First-principles data

ferroelectric o-phase (Pca21) Hf₀.₅Zr₀.₅O₂ (001) layer between two grounded Ti-terminated TiN (111) contacts, 8 cation planes thick, ordered alloy, rock-salt TiN strained to fit the film, abrupt single-domain model, polarization counted from cubic fluorite, polarized from bottom to top, with one added O atom between cation planes 5 and 6 from the bottom, one per 79 Å², neutral cell, planes counted from the interface that the polarization points away from
functional: r2SCAN+rVV10
remark: not checked against measurements; the added atom left the layer that it was put in; the film became distorted at an interface
change in band position relative to the Fermi level in cation plane 7 on introducing the defect: -0.12 eV
change in band position relative to the Fermi level in cation plane 8 on introducing the defect: -0.02 eV

polar orthorhombic HfO₂(001) thin film (space group Pca2_1) with silicon-terminated MoSi₂(001) top and bottom electrodes shorted together, 8 cation planes thick, tetragonal MoSi2 strained to fit the film, abrupt single-domain model, polarization counted from cubic fluorite, polarized from bottom to top, with one O moved from the film's outermost layer into the electrode at the top interface, one per 52 Å², neutral cell, planes counted from the interface that the polarization points away from
functional: r2SCAN+rVV10
remark: not checked against measurements
change in band position relative to the Fermi level in cation plane 7 on introducing the defect: -0.65 eV
change in band position relative to the Fermi level in cation plane 8 on introducing the defect: -0.34 eV